First-principles data

r²SCAN run on Ru-Cu-Al compound RuCuAl3 (space group I4mm, tetragonal) finished: volume = 13.5 Å^3/atom
r²SCAN run on Co2RhNi2Al5 (space group Amm2), +0.5% biaxial strain in the (010) plane finished: a-axis lattice constant = 2.860 Å, unit-cell parameter b = 4.073 Å, lattice constant c = 20.55 Å, density ρ = 6.561 g/cc, mean nearest-neighbour (NN) spacing = 2.470 Å, distance from rhodium to the closest atom in its first coordination shell = 2.489 Å